Computed values

Task: estimate the r2SCAN result for NbRu3B in Pm-3m.
Answer: E_form -0.30 eV per atom